First-principles data

At the ωB97M-V/SMD//B3LYP-D4 level, the intermediate in the aqueous oxidation of the Si-H bond of SiH(GeH3)2-H (a cluster model of SiGe) by H2O2 with F⁻ (3 further explicit waters, etchant at 1 mol/L, its parts already together, multistep oxidation; at this point: adduct) shows a WBI of the Si–H bond to the leaving group of 0.90, a q_IAO(central Si) of 0.56 e, an IAO-derived partial atomic charge on the H being displaced of -0.17 e and a Wiberg bond index (WBI) for the new Si-O bond of 0.35.
According to ωB97M-V/SMD//B3LYP-D4, the first transition state in the aqueous cleavage of the Si-H bond of SiH2(SiH3)-H (a cluster model of silicon) by HF2⁻ with NH4⁺ (3 further explicit waters, etchant at 1 mol/L, its parts already together, associative path; at this point: Si-F forms and H transfer) has a WBI of the Si–H bond to the leaving group of 0.91, a q_IAO(central Si) of 0.60 e, an IAO-derived partial atomic charge on the H being displaced of -0.18 e and a Wiberg bond index (WBI) for the incipient Si–F bond of 0.23.
At the ωB97M-V/SMD//B3LYP-D4 level, the transition state in the aqueous cleavage of the Si-H bond of SiH(GeH3)2-H (a cluster model of SiGe) by HF with H3O⁺ (3 further explicit waters, etchant at 1 mol/L, its parts already together, direct path with no adduct; at this point: Si-F forms, Si-H breaks and 3 H transfers) shows a WBI of the Si–H bond to the leaving group of 0.45, a q_IAO(central Si) of 0.58 e, an IAO-derived partial atomic charge on the H being displaced of -0.26 e and a Wiberg bond index (WBI) for the incipient Si–F bond of 0.35.
At the ωB97M-V/SMD//B3LYP-D4 level, the second transition state in the aqueous cleavage of the Si-H bond of Si(OSiH3)2(SiH3)-H (a cluster model of silicon's native oxide) by HF2⁻ (3 further explicit waters, etchant at 1 mol/L, associative path; at this point: Si-H breaks and H transfer) shows a WBI of the Si–H bond to the leaving group of 0.18, a q_IAO(central Si) of 1.48 e and an IAO-derived partial atomic charge on the H being displaced of -0.32 e.
According to ωB97M-V/SMD//B3LYP-D4, aqueous SiH(GeH3)(OH)-H (before any attack on the bond shown by the dash) has a WBI of the Si–H bond to the leaving group of 0.93, a q_IAO(central Si) of 0.92 e, an IAO-derived partial atomic charge on the H being displaced of -0.16 e, an energy of the highest occupied molecular orbital of -9.682 eV and a LUMO energy (may be a diffuse state) of 0.951 eV.